Computed values

HSE06-D3(BJ)//r2SCAN+rVV10 run on silicon (100) surface, 2×1 dimer reconstruction, with one hydrogen atom on each dimer atom, reaction Si-H* + Ru(dmbd)(CO)3 → Si-Ru(CO)3(dmbd·H)* (Ru(dmbd)(CO)3 = tricarbonyl(2,3-dimethylbutadiene)ruthenium), 1.18 nm² cell (remark: r2SCAN+rVV10 missed its lab check on barriers; the saddle may be that of another motion) finished: activation energy from the adsorbed state = 1.44 eV, transition-state energy relative to the separated reactants = 0.77 eV
r2SCAN+rVV10 on r2SCAN geometries run on an extra In atom in amorphous SiO2 of ordinary density, built by bond switching, charge +1, mean over cells (remark: not checked against measurements; the glass is a bond-switching model) finished: barrier for 10 Å migration out of its deepest site = 1.01 eV
r2SCAN+rVV10 run on 1T-hafnium disulfide in P-3m1, No. 164, hafnium-site germanium finished: unpaired electron count at charge +2 = 0.0, unpaired electron count at charge 0 = 0.0, unpaired electron count at charge -1 = 1, unpaired electron count at charge -2 = 0.0, Ge site-projected magnetic moment inside the PAW augmentation sphere, defect charge -1 = 0.19 μB
r2SCAN+rVV10 run on a-TiO2 slab with 4.1 surface OH per nm², reaction BuPO3H2* → BuPO3H2 at a full inhibitor layer of butylphosphonic acid (bound by BuPO3H2 + OH* → PC4H10O3* + H2O; 3.4 per nm²), 1.46 nm² cell (remark: this method missed its lab check on layers' densities and losses; one patch of a glass that a learned potential made) finished: reaction energy ΔE, products in the adsorbed state = 1.30 eV, reaction energy after desorption of the gaseous product = 2.79 eV, desorption energy of the gaseous by-product = 1.49 eV
optB88-vdW//r2SCAN+rVV10 run on W(110) (clean surface), reaction [C4H9N]H* + HfCl4 → [C4H9N]HfCl3* + HCl at a full inhibitor layer of butylamine (bound by BuNH2 → C4H10N* + ½ H2; 6.1 per nm²), less one molecule per cell,, 1.48 nm² cell (remark: not checked against measurements; from a constrained structure, not a true saddle; the top may be a constrained point on the way into the layer) finished: transition-state energy relative to the separated reactants = 1.65 eV
ωB97M-V//ωB97X-D3(BJ) run on gaseous RhI4, name: rhodium tetraiodide (remark: a ground state's spin is unsure) finished: E(anion, optimized) − E(anion, neutral geometry) = -0.31 eV
PBEsol on HSE06 geometries run on alpha-quartz silica in P3221, No. 154, complex formed by copper in an interstitial position and oxygen-site carbon, charge 0, spin 1/2, about C1 symmetry, nucleus: O with 2 Si at 1.60 to 1.63 Å, 2.77 Å from the atom with the most spin finished: ¹⁷O Fermi contact term = -15.4 MHz, uniaxial hyperfine constant b of the oxygen-17 nucleus (A∥ = a + 2b) = -4.09 MHz, C_Q(¹⁷O) = -4.75 MHz, spin density integrated over the atom's Voronoi cell = 0.028 electrons
r²SCAN run on Al at the coincidence-site interface joining Mo(110) to TiN(001), one solute atom per 0.84 nm², matched at 12:10 surface cells, rotated by 26.2°, TiN strained by -1.9% and -4.1% (remark: not checked against measurements; an idealized interface, with no sites tried inside the TiN; the fracture surfaces are metastable) finished: solute free-surface segregation energy, TiN fracture surface vs bulk Mo substitutional site (negative if favourable) = 1.88 eV
ωB97M-V//ωB97X-D3(BJ) run on gas-phase dissociative electron attachment e⁻ + BH2(vinyl) → BH(vinyl) + H⁻ (remark: not checked against measurements) finished: thermochemical threshold at 0 K = 3.60 eV
HISS run on 4H-SiC in P63mc, Pd on Si's site, on the hexagonal site of Si, net spin 0 μB at charge +2 and 1 μB at charge +1 (remark: such values missed their lab check) finished: vertical emission energy for radiative capture of an electron by the defect in charge state +2 = 2.90 eV, vertical defect-to-conduction-band transition energy, initial charge +1 = 3.53 eV, vertical transition energy for radiative hole capture, initial charge state +1 = 0.15 eV, vertical optical transition energy for hole ionization at q = +2 = 0.78 eV
rev-vdW-DF2 run on the reaction Ni(Cp)* → Ni(cyclo[CCHCHCHCH])* + H* on Al/Ni-terminated NiAl(110) precovered with 3.2 I per nm², 0.94 nm² cell (remark: this method missed its lab check on clean surfaces' barriers; the barrier may be too high, as the path starts above the reactants' lowest state) finished: forward activation barrier from the adsorbed reactant = 2.00 eV, reverse activation barrier from the separately adsorbed products = 1.05 eV
transition-state theory on HSE06-D3(BJ)//r2SCAN+rVV10 run on amorphous HfO2 with 6.7 OH per nm², carrying the product of O-H* + RuO4 → O-RuO3(OH)*, reaction RuO3(OH)* + H2 → RuHO2(OH)2*, 1.19 nm² cell, gas at 10 Pa (remark: not checked against measurements; its electronic state is in doubt; one patch of a glass that a learned potential made; other bonds change too; the product can fall back, so it assumes a further step that takes 1 s; with estimated vibrations) finished: log10(r_net / s⁻¹) per site at 150 °C, competing reactions neglected = -13.2, log10(r_net / s⁻¹) per site at 250 °C, competing reactions neglected = -10.1, log10(r_net / s⁻¹) per site at 350 °C, competing reactions neglected = -7.9, log10(r_net / s⁻¹) per site at 450 °C, competing reactions neglected = -6.7
LAK run on C49 HfSi2 in Cmcm (remark: not checked against measurements) finished: spin-summed Fermi surface area = 14.1 Å⁻², average carrier speed at the Fermi level = 7.31 ×10⁵ m/s, density of states at the Fermi level = 0.213 states/(eV atom)
GGA-PBEsol run on β-gallium oxide, Ti_i migration, path: the lowest for long-range travel along one line, charge +4 (remark: a rival form or path lies close; not checked against measurements) finished: minimum eigenvalue of ΔP_ij = P_ij(saddle) − ⟨P_ij(ground state)⟩, averaged over orientations, P being the elastic dipole tensor (positive for expansion) = -9.7 eV, intermediate principal component of the activation elastic dipole, saddle point minus orientation-averaged ground state (positive if it expands the crystal) = -0.6 eV, largest principal value of the saddle-point elastic dipole tensor relative to the orientationally averaged ground-state dipole tensor (positive for lattice expansion) = 18.8 eV
r2SCAN on r2SCAN+rVV10 geometries run on bare Al(111) slab, O atom (bonded to 2 H, and to Al of the surface) of intact adsorbed H2O, coverage 0.91 per nm² finished: Bader effective charge of oxygen in the ground state = -1.38 e, final-state partial charge on O from Bader analysis, including the charge of the core hole = -1.12 e, adsorbate Bader electron gain in the core-hole state (overstates charge transfer) = 0.69
r²SCAN run on Pca21-phase HfO2 with aluminum on 6.25% of its cation sites, 1.56% of its O sites vacant to compensate and a further 1.56% vacant without compensation, stress-free, one quasi-random Hf30Al2O62 cell, uniform polarization reversal with the polar and spacer layers swapping roles (remark: the same calculation in r2SCAN+rVV10 missed its lab check; real films switch at far lower fields) finished: E_c,int from the path's maximum slope, forward direction = 14.8 MV/cm, intrinsic E_c from the steepest slope of the path (backward) = 7.8 MV/cm